crystal; symmetry; case; functional; calculated density [g/cm³]; cohesive energy (E_coh) [eV/atom]
triclinic Li3Pd2Br7; No. 2; NSP calculation; r2SCAN+rVV10; 4.31; 2.98